Calculated properties

## Sc2S2Se (space group I-4m2), (100) surface, 7.5 Å film
DFT-PBE results
EA: 5.30 eV

## SnGeO4 (space group P21/c), (010) surface, 7.4 Å film
DFT-PBEsol results
E_surf: 1.55 J/m2

## ordered Sc2In0.5Ga0.5 (space group P-6m2, hexagonal)
DFT (LDA) results
E_f: -0.48 eV/atom

## HgS (space group P3221, trigonal), Sb_S defect, 1/12 substitution
HSE06@PBE results
theoretical electronic gap between occupied and empty levels: 0.866 eV
net spin magnetisation per cell: 1 μB
maximum spin magnetic moment on a single atom: 0.256 μB